Simulation summary

| Crystal | System | Theory | Remark | Result |
|---|---|---|---|---|
| Si(100)-(2×1), with one H on each dimer atom | etch step (*Si)2(*SiH)GeH + H2O2(g) → (*Si)2GeH(OH) + *SiH(OH) (H2O2 breaking the Ge-Si dimer bond; Ge in place of the reacting Si atom), 1.18 nm² cell | RPBE//r2SCAN+rVV10 | not checked against measurements | reactant adsorption energy before reaction (negative means binding) 0.10 eV; reaction energy from the separated reactants to the product -3.71 eV |
| H$_{2}$ on Ir(111) precovered with 0.25 ML O in fcc sites, (2×2) cell | coverage 0.98 per nm², reacted: split into 2 × H (on Ir), 1 H-H bond opened | vdW-DF2 | - | shortest adsorbate–surface H–Ir distance 1.60 Å |